Task: estimate the DFT-HSE06 result for ScCu<sub>4</sub>Ga [No. 216].
Answer: longitudinal speed of sound in a polycrystal 5.195 km/s, transverse speed of sound in a polycrystal 2.881 km/s and elastic Debye temperature 396.8 K

Q: What does DFT-PBEsol give for YAg<sub>4</sub>Al [No. 216]?
A: The longitudinal speed of sound in a polycrystal is 4.443 km/s, the transverse speed of sound in a polycrystal is 2.269 km/s and the elastic Debye temperature is 284.4 K.

Task: estimate the PET-OMAD-S (machine-learned potential) result for nickel disilicide [No. 225].
Answer: longitudinal speed of sound in a polycrystal 6.749 km/s, transverse speed of sound in a polycrystal 3.188 km/s and elastic Debye temperature 453.2 K

Q: What does MACE-MPA-0 (machine-learned potential) give for NaAg<sub>3</sub>HfS<sub>4</sub> [No. 215]?
A: The longitudinal speed of sound in a polycrystal is 3.354 km/s, the transverse speed of sound in a polycrystal is 1.797 km/s and the elastic Debye temperature is 201.6 K.

Task: estimate the SevenNet-0 (machine-learned potential) result for barium aluminum tantalate [No. 225].
Answer: longitudinal speed of sound in a polycrystal 5.989 km/s, transverse speed of sound in a polycrystal 3.321 km/s and elastic Debye temperature 467.3 K

Task: estimate the PET-OMAD-S (machine-learned potential) result for B2 RhMg.
Answer: longitudinal speed of sound in a polycrystal 5.330 km/s, transverse speed of sound in a polycrystal 2.945 km/s and elastic Debye temperature 399.5 K

Task: estimate the DFT-PBEsol result for BeCuAgGeTe4 [I-4].
Answer: longitudinal speed of sound in a polycrystal 3.697 km/s, transverse speed of sound in a polycrystal 1.846 km/s and elastic Debye temperature 206.7 K

Q: What does DFT-PBEsol give for SrYSi<sub>2</sub> [No. 38]?
A: The longitudinal speed of sound in a polycrystal is 5.535 km/s, the transverse speed of sound in a polycrystal is 3.335 km/s and the elastic Debye temperature is 382.4 K.

Q: What does PET-OMAD-S (machine-learned potential) give for L12 LaPb<sub>3</sub> [No. 221]?
A: The longitudinal speed of sound in a polycrystal is 2.291 km/s, the transverse speed of sound in a polycrystal is 0.902 km/s and the elastic Debye temperature is 98.51 K.

Task: estimate the PET-MAD-S 1.6 (machine-learned potential) result for LiScRhSb [F-43m].
Answer: longitudinal speed of sound in a polycrystal 4.847 km/s, transverse speed of sound in a polycrystal 2.527 km/s and elastic Debye temperature 330.2 K

Q: What does PET-OMat-S (machine-learned potential) give for La2NiZn [Fm-3m]?
A: The longitudinal speed of sound in a polycrystal is 3.218 km/s, the transverse speed of sound in a polycrystal is 1.329 km/s and the elastic Debye temperature is 154.3 K.

Q: What does PET-OMAD-S (machine-learned potential) give for TaZrWMo [No. 216]?
A: The longitudinal speed of sound in a polycrystal is 4.123 km/s, the transverse speed of sound in a polycrystal is 1.598 km/s and the elastic Debye temperature is 209.2 K.

Task: estimate the DFT-PBEsol result for Mg2ZnCd2S5 [Imm2].
Answer: longitudinal speed of sound in a polycrystal 4.942 km/s, transverse speed of sound in a polycrystal 2.346 km/s and elastic Debye temperature 277.8 K

Q: What does PET-OMat-S (machine-learned potential) give for InGaAl2B2Sb6 [Cm]?
A: The longitudinal speed of sound in a polycrystal is 4.168 km/s, the transverse speed of sound in a polycrystal is 2.298 km/s and the elastic Debye temperature is 253.8 K.

Q: What does DFT-PBEsol give for ordered In<sub>0.25</sub>Ga<sub>0.25</sub>Al<sub>0.5</sub>Sb [No. 8]?
A: The longitudinal speed of sound in a polycrystal is 4.164 km/s, the transverse speed of sound in a polycrystal is 2.333 km/s and the elastic Debye temperature is 248.0 K.

Q: What does DFT-PBEsol give for TiNb<sub>3</sub>B<sub>4</sub> [No. 8]?
A: The longitudinal speed of sound in a polycrystal is 8.783 km/s, the transverse speed of sound in a polycrystal is 5.435 km/s and the elastic Debye temperature is 802.1 K.